HSE06 run on F_O in a-InGaZnO4 (cooling rate 270 K/ps), at an O site with original bond lengths of 1.89, 1.95 and 2.10 Å (Zn–O) and 2.17 Å (In–O) (remark: a learned potential made the glass; not checked against measurements; one site in one model) finished: reaction energy of filling the O vacancy (negative if favourable) (from ½F2, charge 0 when empty and +1 when filled, Fermi level at the conduction band minimum) = -3.79 eV, reaction energy of filling the O vacancy (negative if favourable) (from ½F2, charge +2 when empty and +1 when filled, Fermi level at the conduction band minimum) = -4.41 eV